First-principles data

InSbSe3 in Pnma / r²SCAN+rVV10 / elastic shear modulus 14 GPa / Young's modulus E 37 GPa
Ta6NbW3 in P4/mmm / r2SCAN meta-GGA / elastic shear modulus 63 GPa / Young's modulus E 174 GPa
La2Ir2Sn in P4/mbm / r²SCAN+rVV10 / elastic shear modulus 35 GPa / Young's modulus E 93 GPa
Ba5La3Te8 in R-3m / r2SCAN meta-GGA / elastic shear modulus 22 GPa / Young's modulus E 55 GPa
Co3Ni8 in C2/m / r2SCAN meta-GGA / elastic shear modulus 102 GPa / Young's modulus E 265 GPa
ScIn2Sn in P4/mmm / r2SCAN meta-GGA / elastic shear modulus 19 GPa / Young's modulus E 51 GPa
GdNi2Al in P63/mmc / r2SCAN meta-GGA / elastic shear modulus 45 GPa / Young's modulus E 117 GPa
VMn2B4 in Immm / r2SCAN meta-GGA / elastic shear modulus 221 GPa / Young's modulus E 516 GPa
TiFeCo4Si2 in P4/mmm / r2SCAN meta-GGA / elastic shear modulus 122 GPa / Young's modulus E 310 GPa
Mg2Ag5Cd5 in C2/m / r2SCAN meta-GGA / elastic shear modulus 19 GPa / Young's modulus E 52 GPa
ZrTaN2 in P4/mmm / r²SCAN+rVV10 / elastic shear modulus 155 GPa / Young's modulus E 399 GPa
NbNiAl in Amm2 / r2SCAN meta-GGA / elastic shear modulus 106 GPa / Young's modulus E 264 GPa
La5Ru19P12 in P-62m / r2SCAN meta-GGA / elastic shear modulus 91 GPa / Young's modulus E 238 GPa
Ta2Cr3Si in P63/mmc / r2SCAN meta-GGA / elastic shear modulus 146 GPa / Young's modulus E 369 GPa
Fe6Ga5 in C2/m / r2SCAN meta-GGA / elastic shear modulus 67 GPa / Young's modulus E 172 GPa
MgSb4Te7 in P-3m1 / r2SCAN meta-GGA / elastic shear modulus 15 GPa / Young's modulus E 37 GPa